the P–Ni pair (neutral atoms, isolated) (lowest electronic state found, relative to the separate atoms) was studied in scalar-relativistic PBE0 (remark: not checked against measurements), where its interatomic potential at 0.5 Å equals 811.2 eV, its interatomic potential at 0.6 Å equals 468.8 eV, its interatomic potential at 0.7 Å equals 270.1 eV, its interatomic potential at 0.8 Å equals 152.2 eV, its interatomic potential at 0.9 Å equals 87.74 eV and its interatomic potential at 1 Å equals 52.03 eV.
Within HSE06 ΔSCF on r2SCAN+rVV10 geometries, a C atom (bonded to 3 H and Si; one of 3 alike) of intact adsorbed SiMe3(NMe2) on bare (0001) β-Si3N4 (coverage 0.67 per nm²) (remark: its lab check passed, but had no case like this; the surface is metastable, as it has a lower form; at best metastable, as a reacted form is lower) is found to have a C 1s core-level binding energy (CLBE, from the surface's pre-adsorption vacuum level, aligned to one measured peak) of 290.16 eV.
Within ωB97M-V//ωB97X-D3(BJ), the gas-phase dissociative ionization e⁻ + ZnMe(SH) → Zn(SH) + CH3⁺ + 2 e⁻ (remark: not checked against measurements) is found to have a thermodynamic threshold energy at 0 K of 12.89 eV.
Within a collision-limit estimate on ωB97M(2)//PBE0-D3(BJ), the gas-phase reaction Ni(MeCp)(allyl) → Ni(allyl) + MeCp (remark: not checked against measurements; far from the other functionals) is found to have a log10 k_∞ (s⁻¹), upper bound, 200 °C of -32.5, a log10 k_∞ (s⁻¹), upper bound, 300 °C of -23.3 and a log10 k_∞ (s⁻¹), upper bound, 400 °C of -16.8.
Within rev-vdW-DF2, NH2 on the methylcyclopentadienyl-modified Ir(111) slab (initial MeCp surface density 1.2 per nm²) (1.61 nm² cell) (remark: this method missed its lab check on clean surfaces; the clean surface's cell may differ in width) is found to have a ΔE_ads relative to the clean surface (positive = weaker adsorption) of 0.19 eV.
An O atom (bonded to 1 In, 2 Ga and 1 Zn; 3.54 Å from the defect) at interstitial H (charge -1; as H on metal; nearest metals Zn at 1.8 Å, In at 1.9 Å, Zn at 2.5 Å, In at 3.4 Å and Zn at 3.5 Å) in InGaZnO4 (amorphous, quench rate = 3 K/ps) was studied in LAK on r2SCAN geometries (remark: such values missed their lab check; a learned potential made the glass; usually not the lowest form at this charge; includes a lasting rearrangement of the glass), where its nuclear quadrupole coupling constant C_Q of ¹⁷O equals -1.55 MHz.
Within PBE0-D3(BJ) on r2SCAN+rVV10 geometries, one HCl molecule in borophosphosilicate glass with a 3:2:14 molar ratio of boron to phosphorus to silicon (model composition Si28B6P4O75) (at one cell's bottleneck, centred 1.49 Å from the nearest atom of the undisturbed glass, closest contact H to O 1.97 Å) (remark: not checked against measurements; the glass is a bond-switching model; for the intact gas, which may also react with the glass; the gas reacts beyond the saddle) is found to have an energy barrier for permeation from the gas phase to the highest saddle point on the most favourable path through the glass of 1.86 eV and a migration barrier from the lowest-energy site to the highest saddle point on the most favorable path through the glass of 2.41 eV.
Within ωB97X-D3(BJ), gaseous AlCl(SH) (name: chloro(sulfanyl)aluminium) is found to have a net atomic charge of aluminum in the Hirshfeld scheme of 0.35 e, a net atomic charge of chlorine in the Hirshfeld scheme of -0.22 e, a Hirshfeld charge of the sulfanyl group of -0.14 e, an unpaired spin population on aluminum from Hirshfeld analysis of 0.77, an unpaired spin population on chlorine from Hirshfeld analysis of 0.09 and a Hirshfeld spin population on the sulfanyl ligand of 0.14.
Within r2SCAN+rVV10, 6-atom bismuth cluster on the (110) surface of molybdenum (lowest flat-lying form) is found to have a shortest Bi-Bi distance in the cluster of 3.28 angstrom, a closest contact with a surface Mo atom of 2.77 angstrom, a net Bader charge of the cluster of -1.21 e, a Hirshfeld-partitioned net spin moment on the supported cluster of 0.0 μB and an E_adh (vs. isolated cluster at its as-adsorbed geometry, positive if bound) of 20.74 eV.
Within transition-state theory on CCSD(T)//PBE0-D3(BJ), the gas-phase reaction GeMe4 + H2S → GeMe3(SH) + CH4 (remark: not checked against measurements; the barrier from the reactants' complex may be much higher) is found to have a log10(k_obs/s⁻¹) under pseudo-first-order conditions, 100 Pa co-reactant, 200 °C of -20.6, a log10(k_obs/s⁻¹) under pseudo-first-order conditions, 100 Pa co-reactant, 300 °C of -16.4 and a log10(k_obs/s⁻¹) under pseudo-first-order conditions, 100 Pa co-reactant, 400 °C of -13.4.
Within r²SCAN, an O atom (bonded to 2 In and 1 Ga; 3.61 Å from the defect) at an O vacancy holding one H (charge -1; as H on metal; the missing O was bonded to 4 In; nearest metals In at 2.0 Å, In at 2.1 Å, In at 2.2 Å, In at 2.8 Å and Ga at 3.3 Å) in a-In-Ga-O (cation ratio In:Ga = 1:2) (remark: not checked against measurements; a learned potential made the glass; metals trap two of the electrons, and in HSE06 such forms are almost never as stable as charge +1; without the cell's charged background, about 0.2 eV higher per unit of positive charge; with the core hole its sign may differ) is found to have an initial-state ΔBE(O 1s) vs. the O mean in the defect-free film of -0.56 eV and an O 1s binding energy shift in the initial-state approximation, relative to the same atom without the defect of -0.30 eV.
Within ωB97M-V/C-PCM//B3LYP-D4, the aqueous cleavage of the Si-O bond of Si(OH)-O at a corner of the cage Si4O6, whose other corners bear H (a cluster model of SiO2) by acid hydrolysis with H3O⁺ (3 further explicit waters, etchant at 1 mol/L, associative path) (remark: this method missed its lab check; probably too high, as the hydronium must stay beside the bond) is found to have a Gibbs free energy of the reactant complex relative to the separated reactants at 25 °C of 36.9 kJ/mol, a Gibbs free energy of the first transition state (Si-O bond formation) relative to the separated reactants at 25 °C of 74.6 kJ/mol, a G(adduct intermediate) − G(separated reactants) at 25 °C of 71.9 kJ/mol, a relative Gibbs energy of TS2 at 25 °C (Si-O cleavage and 2 H transfers, separated reactants set to zero) of 71.1 kJ/mol and a G_rel of the product complex (25 °C, reference: infinitely separated reactants) of -15.4 kJ/mol.
Within r2SCAN with HSE06 band edges, O-site Si in corundum-type gallium(III) oxide (remark: an unsure finite-size correction) is found to have a zero-phonon line (ZPL) for hole capture at q = +4 of 2.34 eV and a Franck–Condon relaxation energy on hole trapping by the +4 charge state of 1.99 eV.
An O atom (neighbours Zn at 1.92 Å (which has 3 O), Zn at 1.98 Å (4 O), Zn at 2.02 Å (4 O), In at 2.20 Å (6 O); 3.52 Å from the defect) at an O vacancy (charge +1; the missing O was bonded to 4 Zn; nearest metals Zn at 2.0 Å, Zn at 2.1 Å, Zn at 2.2 Å, Zn at 3.2 Å and Zn at 3.3 Å) in amorphous 1:1:4 indium-gallium-zinc oxide was studied in LAK on r2SCAN geometries (remark: a learned potential made the glass; this form is never the stable one in HSE06), where its s-orbital spin population in the atom's PAW sphere equals 0.003 electrons and its l = 1 projected spin population in the atom's PAW augmentation sphere equals 0.029 electrons.
the ScBr3 + AlH2 → AlH2Br + ScBr2 reaction with all species adsorbed on Al/Sc-terminated Al3Sc(111) was studied in rev-vdW-DF2 (remark: this method missed its lab check), where its activation barrier with respect to the separately adsorbed reactants equals 1.51 eV.
Within B3LYP-D4/C-PCM, the acid-hydrolytic rupture of the Si–N linkage of Si(NH2)(OH)2-NHSiH3 (a molecular model of silicon nitride) by H3O⁺ in aqueous media (3 further explicit waters, etchant at 1 mol/L, associative path) (remark: this method missed its lab check; ωB97M-V's Si-N barriers are far below those from measured etch rates) is found to have a G(top) − G(bottom) at 25 °C for the two points that set the ωB97M-V barrier of 37.9 kJ/mol.
Within GGA-PBEsol, polar orthorhombic (Pca21) Hf0.5Zr0.5O2 with La on 6.25% of the cation sites and compensating vacancies on 1.56% of the O sites ((001) film at +3% biaxial strain, one quasi-random Hf15Zr15La2O63 cell, single domain, axis 1 the long one and 3 along the polarization as counted from fluorite) (remark: not checked against measurements) is found to have a C11 of 86 GPa, a C22 of 291 GPa, a C33 of 295 GPa, a C23 of 84 GPa, a C13 of 26 GPa and a C12 of 2 GPa.
RhCl(CO)2(ads) → Rh(CO)2(ads) + Cl(ads) on Rh(111) at a Cl precoverage of 3.0 nm⁻² (1.01 nm² cell) was studied in harmonic transition-state theory on RPBE//rev-vdW-DF2 (remark: may be too fast, as any rise to the separated fragments isn't counted), where its log10 of the rate constant of the forward reaction in s⁻¹ at 200 °C equals 8.2, its log10 of the rate constant of the forward reaction in s⁻¹ at 300 °C equals 8.9, its log10 of the rate constant of the forward reaction in s⁻¹ at 400 °C equals 9.5 and its base-10 logarithm of the reaction probability per incident gas molecule at 300 °C, if not blocked by the layer equals 0.0.
An O atom (bonded to 1 In, 1 Ga and 1 Zn; 2.84 Å from the defect) at an O vacancy (charge +2; the missing O was bonded to 2 Ga and 1 Zn; nearest metals Zn at 2.1 Å, Ga at 2.7 Å, Ga at 2.9 Å, Ga at 3.3 Å and Ga at 3.3 Å) in amorphous In-Ga-Zn oxide (In:Ga:Zn = 1:2:1) was studied in HSE06 on r2SCAN geometries (remark: such values missed their lab check; a learned potential made the glass; includes a lasting rearrangement of the glass), where its nuclear quadrupole coupling constant C_Q of ¹⁷O equals 5.55 MHz.
Within ωB97X-D3(BJ), gaseous LaBr2(NH2)⁻ (doublet, anion of: amidodibromolanthanum) is found to have a zero-point energy of 0.657 eV, a lowest harmonic wavenumber ν̃_min of 39 cm^-1 and a maximum harmonic wavenumber ν̃_max of 3618 cm^-1.
an M-phase (P21/c) ZrO2 (001) film with 6 layers of metal ions and vacuum on both sides (with 2 × (O replaced by 2 F) on each face per 27 Å² cell) was studied in HSE06 on r2SCAN+rVV10 geometries (remark: not checked against measurements; the k-mesh can miss a band edge), where its E_vac − E_VBM averaged over both surfaces equals 10.27 eV, its electron affinity χ (two-surface average) equals 4.87 eV and its computed bandgap energy (counting any surface states) equals 5.41 eV.
Within r2SCAN+rVV10 on rescaled rev-vdW-DF2 geometries, Al-terminated γ-TiAl(110) with one Al atom replaced by Br at a depth of 2.7 Å (indices of the four-atom cell) (remark: the same calculation in rev-vdW-DF2 missed its lab check on pure metals; the slab may have a lower magnetic state) is found to have a formation energy of substitutional Br on the Al site relative to HBr(g) − 1/2 H2(g) and Al(s) of 2.89 eV and a solute segregation energy (zero at the corresponding site 5.5 Å deep, negative where this site is more stable) of 0.09 eV.
Within ωB97M-V//r2SCAN+rVV10, tetrakis(dimethylamido)hafnium adsorbed on a full inhibitor layer of bis(dimethylamino)dimethylsilane (bound by SiMe2(NMe2)2 + H* → SiC4H12N* + C2H7N; 1.8 per nm²), less one molecule per cell, on a-Al2O3 with a surface OH coverage of 7.2 per nm² (1.11 nm² cell) (remark: not checked against measurements; crowded by its periodic images; one patch of a glass that a learned potential made; the slab has a lower form) is found to have an adsorption energy for molecular (undissociated) adsorption, negative if favorable of -1.60 eV.
the junction with 4 atomic layers of NaCl-type TaN(001) sandwiched between bcc Mo(110) electrodes (listed from the bottom up, matched at 7:5:7 surface cells, strained by up to 0.9%, each crystal's close-packed rows turned from the last one's by 9° then 9°) was studied in r²SCAN (remark: an idealized interface), where its interfacial interlayer distance at the upper TaN/Mo interface equals 2.51 angstrom, its smallest nitrogen-molybdenum distance between the TaN and the upper Mo equals 2.28 angstrom and its smallest tantalum-molybdenum distance between the TaN and the upper Mo equals 2.53 angstrom.
atomic Ti adsorbed on Si-terminated C49-TiSi2(021) (axes a < c < b) was studied in rev-vdW-DF2, where its adsorbate net charge from Bader charge analysis equals 0.95 e, its adsorption-induced work function change at a coverage of one adsorbate per 1.36 nm² equals -0.40 eV and its upper end of the adsorbate's harmonic vibrational spectrum equals 237 cm^-1.
The N-Cl pair (N_C–Cl_C) in 4H-silicon carbide (4H polytype, charge 0, on the C site with 4 Si at 1.88 to 1.90 Å, atom: N with 3 Si at 1.74 to 1.78 Å, part of the defect) was studied in r2SCAN ΔSCF (remark: such values missed their lab check), where its N 1s binding energy minus that of nitrogen substituting for carbon in charge state +1 equals -2.02 eV, its initial-state N 1s binding-energy shift with respect to the N_C defect with charge +1 equals -2.02 eV and its final-state contribution to the N 1s core-level shift relative to N on the C site in charge state +1 equals 0.00 eV.
Within PBE0-D3(BJ)/SMD//B3LYP-D4 with no outer waters, the aqueous conversion of [Y(C3H2O4)(H2O)5]⁺ (capped trigonal prismatic, singlet, ligand bound by 2 carboxyl O) to [Y(C3H2O4)(H2O)7]⁺ (square antiprismatic, singlet, ligand bound by 1 carboxyl O) (balanced by liquid water; ligand, in any protonation state: malonate) (remark: not checked against measurements) is found to have a change in standard Gibbs free energy at 25 °C of 18.3 kJ/mol.
tetragonal (P42/nmc) ZrO2 with Zn on 3.12% of the cation sites and compensating vacancies on 1.56% of the O sites (clamped to the polar phase's (111) plane at -2% biaxial strain, in its own lowest orientation, one quasi-random Zr31ZnO63 cell) was studied in r2SCAN+rVV10, where its density ρ equals 6.072 g/cm³ and its effective frequency of the polar lattice vibrations equals 220 cm^-1.
the aqueous cleavage of the Si-O bond of Si(CH=CH2)(OH)2-OSiH3 (a cluster model of a low-k film or a silane's monolayer) by OH⁻ (3 further explicit waters, etchant at 1 mol/L, associative path) was studied in r2SCAN-D4/SMD//B3LYP-D4 (remark: this method missed its lab check), where its Gibbs energy of activation at 25 °C taken as the largest increase from the reactants or any preceding minimum equals 56.4 kJ/mol and its log10 k (Eyring, per bond, k in s⁻¹, 25 °C, 1 M etchant) equals 2.9.
Within optB88-vdW on rev-vdW-DF2 geometries, an ordered monolayer of the phosphonic acid C12H24F3O3P (R-PO(OH)2 → RPO3H* + ½ H2, R = 12,12,12-trifluorododecyl) on bare (0001)-oriented ruthenium surface (3.97 molecules per nm², 1 per cell) (remark: not checked against measurements; noisy by about 0.05 eV) is found to have a bare-surface work function Φ_0 of 5.32 eV.
Within PBEsol ΔSCF on r2SCAN+rVV10 geometries, an Al atom (bonded to 3 Cl, and to O of the surface) of intact adsorbed AlCl3 on OH/H-terminated Si(100)-(2×1) (one of each per dimer, all OH on the same side of the dimer row) (coverage 0.85 per nm²) (remark: not checked against measurements) is found to have a XPS chemical shift of Al 2p3/2 vs. Al bonded to 3 Cl in AlCl3(g) of -3.01 eV.
Within r2SCAN+rVV10//rev-vdW-DF2, splitting of CH3OH* into CH3* + OH* on the mixed nickel/silicon-terminated NiSi(111) surface (remark: the same calculation in rev-vdW-DF2 missed its lab check) is found to have an intrinsic activation energy of the surface step, from the adsorbed reactant of 0.86 eV and an apparent activation energy relative to the gas-phase reactant of -0.18 eV.